DFT results

Calculations on bulk SnO2 (P42/mnm) in which Bi substitutes for 4.17 mol% of the Sn (dopant density 1.1×10²¹ cm⁻³) (neutral dopants on a regular lattice, r2SCAN cell of the dopant-free crystal, SOC off) with TASK on r2SCAN geometries (remark: not checked against measurements; its carriers are neither clearly free nor bound) yield a calculated mean energy of the majority-spin impurity band in the gap (above the valence band edge) of 1.61 eV, a calculated bottom of the majority-spin impurity band in the gap (above the valence band edge) of 1.36 eV, a calculated top of the majority-spin impurity band in the gap (above the valence band edge) of 1.68 eV, a filling of the majority-spin impurity band in the gap of 100 %, a share on Bi of the majority-spin impurity band in the gap of 32 % and a share on Bi's neighbors of the majority-spin impurity band in the gap of 50 %.